Computed values

Within HSE06 hybrid DFT, Hf<sub>3</sub>Ru<sub>2</sub>Pt in P4/mmm (remark: without LO-TO splitting) is found to have a highest Γ-point phonon frequency of 202 cm^-1.

Ti<sub>3</sub>C<sub>2</sub>N in P-3m1 was studied in r2SCAN meta-GGA (remark: without LO-TO splitting), where its highest Γ-point phonon frequency equals 703 cm^-1.

Within HSE06 hybrid DFT, NbPt<sub>4</sub> in I4/m (remark: without LO-TO splitting) is found to have a highest Γ-point phonon frequency of 171 cm^-1.

Within r2SCAN meta-GGA, MgTlBiCl<sub>6</sub> in P312 (under biaxial strain of +2.4% in the (11-20) plane, other dimensions fixed) (remark: without LO-TO splitting) is found to have a highest Γ-point phonon frequency of 260 cm^-1.

Hg<sub>2</sub>Cd<sub>3</sub>S<sub>4</sub>Se in R3m ((0001) plane strained biaxially by +2%) was studied in GGA-PBEsol (remark: without LO-TO splitting), where its highest Γ-point phonon frequency equals 280 cm^-1.

Within GGA-PBEsol, CaYAgS<sub>3</sub> in C2/m (remark: without LO-TO splitting) is found to have a highest Γ-point phonon frequency of 321 cm^-1.

Within PET-MAD-S 1.6 (machine-learned potential), Zn7Al in P-6m2 (remark: without LO-TO splitting) is found to have a highest Γ-point phonon frequency of 326 cm^-1.

Within GGA-PBEsol, Mo<sub>3</sub>B<sub>4</sub> in Immm (constrained to the Ta<sub>3</sub>B<sub>4</sub> lattice) (remark: without LO-TO splitting) is found to have a highest Γ-point phonon frequency of 721 cm^-1.

Within r2SCAN meta-GGA, Ga<sub>3</sub>AlP<sub>3</sub>Sb in Amm2 (remark: without LO-TO splitting) is found to have a highest Γ-point phonon frequency of 395 cm^-1.

Within r2SCAN meta-GGA, Cd<sub>2</sub>Zn<sub>3</sub>Te<sub>5</sub> in I-4m2 (remark: without LO-TO splitting) is found to have a highest Γ-point phonon frequency of 189 cm^-1.

Within PET-OMat-S (machine-learned potential), CdSnS<sub>2</sub> in C2/m (remark: without LO-TO splitting) is found to have a highest Γ-point phonon frequency of 227 cm^-1.

Within r2SCAN meta-GGA, ScAlCO in P6<sub>3</sub>mc (+0.8% [1-100] uniaxial strain) (remark: without LO-TO splitting) is found to have a highest Γ-point phonon frequency of 830 cm^-1.

Within MACE-MPA-0 (machine-learned potential), Cd<sub>4</sub>Hg<sub>2</sub>S<sub>4</sub>TeSe in P1 (under biaxial strain of +4.5% in the (001) plane, other dimensions fixed) (remark: without LO-TO splitting) is found to have a highest Γ-point phonon frequency of 230 cm^-1.

Within DFT-LDA, SnPbSi in P3m1 (constrained to the SnGeSi lattice) (remark: without LO-TO splitting) is found to have a highest Γ-point phonon frequency of 525 cm^-1.

SrLaAg<sub>2</sub>Sn<sub>2</sub> in P-3m1 was studied in SevenNet-0 (machine-learned potential) (remark: without LO-TO splitting), where its highest Γ-point phonon frequency equals 130 cm^-1.

Rh<sub>3</sub>Ga in P6<sub>3</sub>/mmc was studied in PET-MAD-S 1.6 (machine-learned potential) (remark: without LO-TO splitting), where its highest Γ-point phonon frequency equals 266 cm^-1.